First-principles data

Within r2SCAN+rVV10, substitutional zirconium in face-centered cubic Ir (1-in-27 replacement) is found to have a DOS within ~0.4 eV of EF of 0.864 states/eV per atom.

Within HISS, the neutral bismuth vacancy (next to 2 Bi and 10 In) in Bi3In13 (Amm2) (32-site supercell) is found to have a DOS within ~0.4 eV of EF of 0.398 states/eV per atom.

Within SCAN+rVV10, Pb substituting for Bi (next to 4 Se and 2 Te) in Bi3TeSe3 (P21/m) (1 in 12) is found to have a DOS within ~0.4 eV of EF of 0.278 states/eV per atom.

Within optB88-vdW, 6H-BaRuO3 (P63/mmc) is found to have a DOS within ~0.4 eV of EF of 0.665 states/eV per atom.

Neutral titanium on the tellurium site (site 4 of 5) in Ti4HfTe10 (P-3m1) (45-site supercell) was studied in HSE06+D3(BJ), where its DOS within ~0.4 eV of EF equals 0.436 states/eV per atom.

Within DFT-HSE06, ZrPtNi2Pd2 (Imm2) is found to have a DOS within ~0.4 eV of EF of 0.524 states/eV per atom, a Hill-averaged shear modulus GH of 80.56 GPa, an isotropic Young's modulus in the Voigt–Reuss–Hill (VRH) scheme of 213.4 GPa, a Γ-point frequency of the computational cell's topmost phonon branch of 358.8 cm⁻¹, a polycrystalline Poisson's ratio ν (Hill average) of 0.325 and a polycrystalline P-wave velocity of 5.110 km/s.

The neutral phosphorus vacancy in GaIn2P2As (P-3m1) (24-site supercell) was studied in mBEEF, where its DOS within ~0.4 eV of EF equals 0.336 states/eV per atom.

PdPb3O4 (I4/mmm) was studied in DFT (LDA), where its DOS within ~0.4 eV of EF equals 0.079 states/eV per atom.